Task: estimate the DFT-r2SCAN result for YGe<sub>2</sub>NbO<sub>8</sub> in I-4.
Answer: frequency of the lowest Γ-point optical mode (negative values denote imaginary frequencies) 146.6 cm⁻¹, average κ<sub>L</sub> at 300 K 7.246 W/(m K), κ<sub>lat</sub> ⊥ c at 300 K 8.440 W/(m K), c-axis lattice thermal conductivity at 300 K 4.859 W/(m K) and Tr(κ<sub>L</sub>)/3 at 300 K with zero isotopic mass variance 7.293 W/(m K)